Calculated properties

Compound; Space group; System; Functional; Remark; γ_surf [J m⁻²]
NiCuAl(001); P4mm; spin-unpolarized; r2SCAN; -; 1.7
Zr₂PS(011̄2); R3m; -; r2SCAN; -; 1.0
La₄SnBi₂(301); I4̄2d; -; r²SCAN+rVV10; -; 0.9
CdInAlSe4; I-4; (101) surface; r²SCAN+rVV10; may be polar; 0.6
OsSbSe; P21/c; (100) surface; r²SCAN+rVV10; -; 1.6
PbMn2Cl6; P-31m; (10-12) surface; r²SCAN+U+rVV10; -; 0.4
Zn4O3S; I-42m; (102) surface; r2SCAN; -; 0.8
Hf₃TaN₂(111); Cmcm; -; r2SCAN; -; 2.6